First-principles data

ωB97M-V//ωB97X-D3(BJ) predicts that the gas-phase ion-pair formation e⁻ + Ru(CO)3(tBu-dad) → Ru(CO)3⁻ + tBu-dad⁺ + e⁻ (tBu-dad: 1,4-di-tert-butyl-1,4-diazabutadiene) (remark: not checked against measurements) has a thermochemical threshold energy at 0 K of 9.20 eV.